{"compound": "YRu₁₂B₆", "space_group": "#166", "method": "LDA+SOC", "enthalpy of formation [eV/atom]": -0.21}